Computed values

AgMgCuSe2 in P2/c, no. 13 was studied in r²SCAN+SOC, where its cell volume per atom equals 22.3 A^3/atom.